| compound | space group | system | functional | lowest zone-centre optic mode frequency (negative when imaginary) [cm-1] |
|---|---|---|---|---|
| SrAuSb | #187 | uniaxially strained by +0.8% along [11-20] | MACE-MPA-0 (machine-learned potential) | 27.88 |
| BaSr5SSe3Te2 | #8 | uniaxially strained by -1.6% along [100] | SevenNet-0 (machine-learned potential) | 39.92 |
| ZnHg2S3 | #9 | - | PET-OMat-S (machine-learned potential) | 27.31 |
| NbNi4 | #87 | - | DFT-r2SCAN | 181.6 |